Calculated properties

## orthorhombic CuAl4 in Ccce
PET-OMat-S (machine-learned potential) results
min. optical phonon freq. at Γ (imag. as negative): 64.63 1/cm

## monoclinic Ta2CrC3 in C2/m
SevenNet-l3i5 (machine-learned potential) results
heat of formation: -0.33 eV per atom

## orthorhombic CuInSSe in Pmm2, uniaxial strain ∥ [100]: -0.75%
PBEsol results
lattice parameter a: 3.962 Å
unit cell dimension b: 4.006 Å
unit cell dimension c: 5.634 Å
D_calc: 5.374 g/cm³
average nearest-neighbor distance: 2.369 Å
shortest Se nearest-neighbour distance: 2.413 Å

## trigonal MgZnO2 in P3m1, P3m1 configuration, 12% heteroatomic pairs
AM05 results
calculated band gap: 1.22 eV
lab value: Mg0.5Zn0.5O (alloy): band gap = 4.5 eV (film, metastable solid solution)

## NbSI2, two-dimensional (2D) nanosheet
HSE06 results
ionization potential (IP): 5.87 eV

## Hf2Ti7 in Amm2, +3% uniaxial strain along [100], other dimensions held
PBE results
density of electronic states g(E) within roughly 0.2 eV on either side of the Fermi level: 1.002 states/eV per atom
strain energy per atom: 11.64 meV atom⁻¹
uniaxial normal stress (compression negative): 6.239 GPa

## trigonal InAl3P4 in P3m1
PBEsol0 results
calculated minimum direct band gap: 3.061 eV

## tetragonal NbP4 in P4/mmm
HSE06 results
calculated band gap: 0.00 eV

## monoclinic TiSi2O6 in C2, constrained to the Si2GeO6 lattice
PBEsol results
min. optical phonon freq. at Γ (imag. as negative): 120.7 1/cm
average high-frequency dielectric constant: 3.072
long-wavelength index of refraction (isotropic average): 1.753

## α-Al, uniaxial strain ∥ [111]: +2%
PET-OMAD-S (machine-learned potential) results
strain energy per atom: 2.077 meV atom⁻¹
uniaxial normal stress (compression negative): 1.994 GPa

## rhombohedral ZrGeN2 in R-3m
PET-OMat-S (machine-learned potential) results
heat of formation: -0.59 eV per atom

## Mg2Cd2SeTe3 in Fmm2, +0.8% biaxial strain in the (001) plane
PBEsol results
lattice parameter a: 9.066 Å
unit cell dimension b: 9.093 Å
unit cell dimension c: 12.48 Å
D_calc: 4.748 g/cm³
average nearest-neighbor distance: 2.683 Å
shortest Te nearest-neighbour distance: 2.781 Å